Task: estimate the N12-SX result for Ge3 S2 Se1 (Immm).
Answer: calculated direct gap Eg,dir 0.211 eV